DFT results

With r2SCAN, we obtain for La3YPt4 (space group P-1) a worst-axis ρ_0λ of 20.7 ×10⁻¹⁶ Ω m².
Calculations on NaY2TaO6 (space group R3) with r²SCAN shifted to the HSE06 gap yield a refractive index at 589 nm (E ⊥ c) of 1.94 and a refractive index n in the crystallographic c direction at λ = 589 nm of 1.91.
With r2SCAN, we obtain for Mg8RuIn2 (space group Immm) a per-atom electron population of the occupied Ru(4d) states of 8.3, a centre of gravity of the occupied Ru 4d states with respect to the Fermi energy of -1.40 eV, a per-atom electron population of the occupied In(5s) states of 1.7, a centre of gravity of the occupied In 5s states with respect to the Fermi energy of -5.71 eV, a per-atom electron population of the occupied In(5p) states of 3.7 and a centre of gravity of the occupied In 5p states with respect to the Fermi energy of -2.33 eV.
Calculations on NaLiNpSe3 (space group P21/m) with r²SCAN+rVV10 yield a cell volume per atom of 24 Å³ per atom.
With r²SCAN+rVV10, we obtain for CsLuP2S6 (space group P-1) an electron DOS mass m_de of 2.2 mₑ, an effective density of states in the conduction band at 300 K of 8.4e+19 cm⁻³, an energy distance from the lowest conduction band to the next of 0.38 eV, an effective mass (holes) of 2.6 mₑ, a density-of-states mass m_d* for holes of 2.3 mₑ and a hole effective density of states (Nv) at 300 K of 8.9e+19 cm⁻³.
With r²SCAN+rVV10, we obtain for C27H26O5S (space group P1) a d_NN(C–H) of 1.08 Å, a C–C nearest-neighbor distance of 1.39 Å, a d_NN(C–O) of 1.41 Å and a d_NN(C–S) of 1.77 Å.
Calculations on Tl3TmY2Te6 (space group C2/m) with r²SCAN+rVV10 yield an electron DOS mass m_de of 3.1 mₑ, an effective density of states in the conduction band at 300 K of 1.4e+20 cm⁻³, an energy distance from the lowest conduction band to the next of 0.10 eV, an effective mass (holes) of 0.22 mₑ, a density-of-states mass m_d* for holes of 0.22 mₑ and a hole effective density of states (Nv) at 300 K of 2.6e+18 cm⁻³.
Calculations on C13H12N4O3S (space group P21/m) with r²SCAN+rVV10 yield a mean Bader charge on carbon atoms of 0.57 e, a mean Bader charge on hydrogen atoms of 0.09 e, a mean Bader charge on oxygen atoms of -1.22 e, a mean Bader charge on nitrogen atoms of -1.28 e and a mean Bader charge on sulfur atoms of 0.35 e.
Calculations on In3Ga2F9 (space group R-3c) with r2SCAN yield an electron DOS mass m_de of 0.86 mₑ, an effective density of states in the conduction band at 300 K of 2e+19 cm⁻³, an energy distance from the lowest conduction band to the next of 0.30 eV, an effective mass (holes) of 5.6 mₑ, a density-of-states mass m_d* for holes of 9.2 mₑ and a hole effective density of states (Nv) at 300 K of 7.1e+20 cm⁻³.
With r²SCAN+rVV10, we obtain for NaIBr4 (space group C2/c) a m_h* (8° from c*) of 3.1 mₑ, a hole effective mass at 8° from the a axis of 10 mₑ and a m_h* (∥ b) of 12 mₑ.
With r2SCAN, we obtain for La2PdCu3Sn4 (space group P-4m2) a ΔE_f of -0.6 eV atom⁻¹.
With r2SCAN, we obtain for Y2Sn3 (space group P4/m) a density of states at the Fermi level of 0.39 per eV per atom.
Calculations on SrAu3Sn (space group I4mm) with r2SCAN yield a worst-axis ρ_0λ of 22.6 ×10⁻¹⁶ Ω m².
With r2SCAN, we obtain for La3Zn4In7 (space group C2/m) a per-atom electron population of the occupied La(5d) states of 2.4, a centre of gravity of the occupied La 5d states with respect to the Fermi energy of -2.08 eV, a per-atom electron population of the occupied La(4f) states of 0.1, a centre of gravity of the occupied La 4f states with respect to the Fermi energy of -1.44 eV, a per-atom electron population of the occupied Zn(3d) states of 9.9 and a centre of gravity of the occupied Zn 3d states with respect to the Fermi energy of -7.61 eV.
Calculations on C10H8N6 (space group P21) with r²SCAN+rVV10 yield an electron DOS mass m_de of 2.7 mₑ, an effective density of states in the conduction band at 300 K of 1.1e+20 cm⁻³, an energy distance from the lowest conduction band to the next of 0.02 eV, an effective mass (holes) of 7.1 mₑ, a density-of-states mass m_d* for holes of 8.6 mₑ and a hole effective density of states (Nv) at 300 K of 6.3e+20 cm⁻³.
Calculations on CaRuB4 (space group Cmmm) with r2SCAN yield a real permittivity ε′ at 633 nm of 8.1 and an Im(ε) at 633 nm of 16.